Simulation summary

| Compound | Space group | Case | Functional | Density of states N(E) averaged over approximately E$_F$ ± 0.4 eV [states/eV per atom] | DOS spin polarization near E$_F$ [%] | Cell spin magnetic moment [μB] | Maximum spin magnetic moment on a single atom [μB] |
|---|---|---|---|---|---|---|---|
| Mn$_2$Ge | P6$_3$/mmc, #194 | point defect Ag$_{\mathrm{Mn}}$ (11-fold site), dopant: Ag, 25% | DFT-r2SCAN | 0.598 | -47.97 | 11.65 | 4.022 |